Computed values

Task: estimate the r2SCAN shifted to the HSE06 gap result for BaGe2F6 [C2/c].
Answer: zero-frequency electronic refractive index 1.66, high-frequency dielectric constant ε_∞ 2.77, n at 589 nm 1.69, birefringence in the long-wavelength limit 0.098, 589 nm birefringence 0.118 and Abbe value 32

Q: What does r2SCAN shifted to the HSE06 gap give for SrTeO4 [C2/c]?
A: The zero-frequency electronic refractive index is 1.85, the high-frequency dielectric constant ε_∞ is 3.43, the n at 589 nm is 1.89, the birefringence in the long-wavelength limit is 0.066, the 589 nm birefringence is 0.074 and the Abbe value is 32.

Task: estimate the r2SCAN+U shifted to the HSE06 gap result for barium cobalt ruthenium oxide (Ba3CoRu2O9) [Cmcm].
Answer: zero-frequency electronic refractive index 2.44, high-frequency dielectric constant ε_∞ 5.96, n at 589 nm 2.76, birefringence in the long-wavelength limit 0.144, 589 nm birefringence 0.341 and photon energy hν at the 1 per micron onset of direct absorption 2.38 eV

Task: estimate the r2SCAN shifted to the HSE06 gap result for KYbP2O7·2H2O [P2_1/c].
Answer: zero-frequency electronic refractive index 1.51, high-frequency dielectric constant ε_∞ 2.28, n at 589 nm 1.52, birefringence in the long-wavelength limit 0.017, 589 nm birefringence 0.018 and Abbe value 94